DFT results

With r2SCAN, we obtain for Ta_Nb in NbPtSi (space group Pnma) (1 in every 8 substituted) a cell parameter a of 6.461 Å, a unit-cell edge length b of 3.817 Å, a cell length c of 7.386 Å, a ⟨d⟩ from the doped site to its 13 NNs of 2.898 Å and a change in cell volume per atom of -0.085 %. With HSE06, we obtain for the (110) Zr3InC surface (space group C2/m) (8.4 Å thick) a work function φ of 3.34 eV. With PBEsol, we obtain for a neutral Cu vacancy (9-fold site) in La3Cu3Al (space group P21/m) (28-atom cell, from the pure elements) a defect formation energy of 0.82 eV. With vdW-DF3-opt1, we obtain for Pt_Au[0] in Sr3Pt7Au2 (space group C2/m) (cell size N_atoms = 36) a DOS within ~0.4 eV of E_F of 0.535 states/eV per atom.